- Y5SiTe4 (I4/m): r²SCAN+rVV10 spectral extent of optical hyperbolicity 0.00 eV, interband ε2 averaged over 800–2500 nm 5.8
- Fe4SiY (Cmmm, #65): r2SCAN electronic density of states at the Fermi level N(EF) 0.50 per eV per atom
- Fe4GeMn2Si (P-4m2, #115): r2SCAN plasma frequency 4.88 eV, Fermi-surface rms average of vF 4.21 ×10⁵ m/s, figure of merit ρ0λ 10.6 ×10⁻¹⁶ Ω m², ωp,min 4.63 eV, largest intraband plasma frequency 5.35 eV, ρλ product along the best axis 10.5 ×10⁻¹⁶ Ω m²
- CaGa4Mg (Immm, #71): r2SCAN Vzz at the Ca nucleus -1.49 ×10²¹ V/m², EFG asymmetry parameter η at the Ca site 1, magnitude of the Ca quadrupole coupling constant 1.47 MHz, highest NQR transition frequency for Ca 0.281 MHz, Vzz at the Mg nucleus -1.05 ×10²¹ V/m², EFG asymmetry parameter η at the Mg site 0.91
- Ag4S4Te (I4/m, #87): r2SCAN interband imaginary permittivity ε″ at 3 eV 8.0, interband imaginary permittivity ε″ at 5 eV 4.6
- Rh2RuV3 (Cmmm, #65): r2SCAN mean net atomic charge of V from Bader analysis 1.07 e, mean net atomic charge of Ru from Bader analysis -1.05 e, mean net atomic charge of Rh from Bader analysis -1.08 e
- BrInPbS2 (P2_1/m, #11): r²SCAN+rVV10 calculated smallest direct gap 2.09 eV, calculated Eg (with SOC) 1.71 eV
- MoPd2Zn (P4/mmm, #123): r2SCAN (remark: metallic, and in good metals electrons carry most of the heat) K/G 2.10, longitudinal speed of sound 5.47 km s⁻¹, transverse speed of sound 2.95 km s⁻¹, vm 3.30 km s⁻¹, Debye characteristic temperature 403 K, minimum lattice thermal conductivity 1.1 W m⁻¹ K⁻¹
- Cl9Cu2K3Mg (P-3m1, #164): r2SCAN me* (DOS) 1.3 m_e, conduction-band effective DOS at room temperature 3.7e+19 cm^-3, energy separation to the next conduction band of the same spin 0.00 eV, mh* 1.5 m_e, valence band DOS mass 2.2 m_e, effective density of states in the valence band at room temperature 8.4e+19 cm^-3
- La4Ni2Al5 (P2/m): r2SCAN occupation n_3p per Al atom 2.0, normalized first moment of the occupied Al 3p projected density of states about EF -2.13 eV
- Pd7AsP2 (I4/mmm): r2SCAN average QTAIM atomic volume of Pd 15.8 Å³, average QTAIM atomic volume of As 16.5 Å³, average QTAIM atomic volume of P 12.7 Å³
- Ag2GaS3 (Cc, #9): r2SCAN mean net atomic charge of Ag from Bader analysis 0.49 e, mean net atomic charge of Ga from Bader analysis 1.31 e, mean net atomic charge of S from Bader analysis -0.76 e
- MgRh2Y6 (Immm, #71): r2SCAN interband imaginary permittivity ε″ at 3 eV 10, interband imaginary permittivity ε″ at 5 eV 4.9
- Mg3PtIn (C2/m): r2SCAN V/N 20.4 Å^3/atom
- LiNdOSe (P4/nmm, #129): r2SCAN me* (DOS) 0.56 m_e, conduction-band effective DOS at room temperature 1.1e+19 cm^-3, energy of the next conduction band above the lowest one 0.82 eV, mh* 0.83 m_e, valence band DOS mass 3.2 m_e, effective density of states in the valence band at room temperature 1.4e+20 cm^-3
- InMg2Rh4Sn (P4/mmm, #123): r2SCAN plasma frequency 4.45 eV, Fermi-surface rms average of vF 7.89 ×10⁵ m/s, figure of merit ρ0λ 23.2 ×10⁻¹⁶ Ω m², ωp,min 4.43 eV, largest intraband plasma frequency 4.47 eV, ρλ product along the best axis 23.2 ×10⁻¹⁶ Ω m²
- AlAs2Cu2GaO10 (P2_1, #4): r²SCAN+U V/N 13.2 Å^3/atom
- Mn4P2U (P4_2/mnm, #136): r2SCAN shear elastic modulus 67.2 GPa, modulus of elasticity in tension 160 GPa, Poisson's ratio 0.19, density 8.19 g/cc, inverse volume compressibility 84.2 GPa, universal anisotropic index 0.19
- Cl6Rb2U (C2/m, #12): r²SCAN+U U atomic magnetic moment μ(U) 1.88 μ_B
- Al2MnNb (P4/mmm, #123): r2SCAN nearest-neighbour bond length d(Mn–Al) 2.79 angstrom, nearest-neighbour bond length d(Nb–Al) 2.79 angstrom
- ZnTiF6·6H2O (R-3): r²SCAN+rVV10 C11 22.1 GPa, C12 7.6 GPa, C13 -5.0 GPa, C33 34.2 GPa, C44 9.1 GPa, C14 -3.0 GPa
- Ag2TiZn4 (Cmmm, #65): r2SCAN perceptual lightness L* 84, CIELAB a* (+ red, − green) 4, CIELAB b* (+ yellow, − blue) -3, CIELAB chroma C* 5
- KNaAgF6 (C2): r²SCAN+SOC Ag orbital magnetic moment (spin quantization axis along [4 0 −3]) 0.004 μ_B, Ag orbital magnetic moment (spin quantization axis along b) 0.066 μ_B
- Ba2NdO6Sb (R-3, #148): r2SCAN occupation n_5p per Ba atom 5.9, occupied Ba 5p band center relative to the valence band maximum -10.68 eV, occupation n_5d per Nd atom 1.4, occupied Nd 5d band center relative to the valence band maximum -2.25 eV, occupation n_5s per Sb atom 0.7, occupied Sb 5s band center relative to the valence band maximum -6.95 eV